First-principles data

| Compound | Symmetry | Method | Result |
|---|---|---|---|
| Na2LaBiS4 | C2 | hybrid DFT (HSE06) | calculated E_g (direct) 1.97 eV |
| Fe4GeAs3 | Pm | DFT (r2SCAN) | density ρ 7.69 g/cm^3; atomisation energy per atom 3.94 eV per atom |
| S2F2 | C2 | r2SCAN+D4 | density ρ 1.89 g/cm^3; formation energy with respect to competing phases 174 meV/atom |
| UIn3 | Pm-3m | DFT (r2SCAN) | density ρ 9.74 g/cm^3; formation energy with respect to competing phases -129 meV/atom; atomisation energy per atom 3.47 eV per atom; DOS at the Fermi level 0.46 per eV per atom |
| KPt3RhO8 | R-3m | DFT (r2SCAN) | atomic volume 16.2 Å3/atom |
| Cs2HfF6 | P-3m1 | DFT-PBEsol | density ρ 5.33 g/cm^3 |
| NaAsTeO6 | P312 | r2SCAN+rVV10 | shear modulus 45.5 GPa; tensile modulus 115 GPa |
| MoReSi4 | P4/mmm | DFT (r2SCAN) | density ρ 8.28 g/cm^3; formation energy with respect to competing phases 94 meV/atom; atomisation energy per atom 5.64 eV per atom; DOS at the Fermi level 0.32 per eV per atom |
| Bi4O5Se | C2/c | r2SCAN+rVV10 | density ρ 9.45 g/cm^3; formation energy with respect to competing phases 34 meV/atom; atomisation energy per atom 3.91 eV per atom |
| NiF3 | P21/c | r2SCAN+U | density ρ 4.37 g/cm^3; formation energy with respect to competing phases 25 meV/atom |
| GdFeC2 | Amm2 | r2SCAN+rVV10 | largest atomic magnetic moment 6.96 μ_B; saturation magnetization 0.00 T; magnitude of the spin polarization at the Fermi level 0.0 %; energy of the lowest non-ferromagnetic order relative to the ferromagnetic state -31 meV per magnetic atom |
| MnGeTe3 | R-3 | r2SCAN+rVV10 | density ρ 5.97 g/cm^3; formation energy with respect to competing phases 7 meV/atom; atomisation energy per atom 3.27 eV per atom; DOS at the Fermi level 0.36 per eV per atom |
| CaNiRhP2 | I4/mmm | DFT (r2SCAN) | heat of formation -0.96 eV per atom |
| Cd2OS | I-42d | hybrid DFT (HSE06) | heat of formation -0.86 eV per atom |
| EuCO2Cl | C2/m | DFT (r2SCAN) | calculated bandgap 0.14 eV |
| K3AgCu2O6 | P-1 | r2SCAN+rVV10 | density ρ 4.36 g/cm^3; atomisation energy per atom 3.66 eV per atom |
| Co8O9 | Cm | r2SCAN+U | heat of formation -1.13 eV per atom |
| RbBeAs | P63/mmc | hybrid DFT (HSE06) | calculated bandgap 1.45 eV |
| Rb2HgF4 | R3m | hybrid DFT (HSE06) | calculated bandgap 4.04 eV |
| Ce2Ni2In | P4/mbm | DFT (r2SCAN) | heat of formation -0.45 eV per atom |
| TlPd2Se3 | P-3m1 | r2SCAN+rVV10 | atomic volume 22.5 Å3/atom |
| KBiThS4 | Pmc21 | r2SCAN+rVV10 | net magnetic moment μ 0.00 μB per atom |
| RbCuCoF7 | Pc | r2SCAN+U | density ρ 4.18 g/cm^3; formation energy with respect to competing phases 14 meV/atom |
| CsMo(CO3)2 | R-3 | DFT (r2SCAN) | heat of formation -1.68 eV per atom |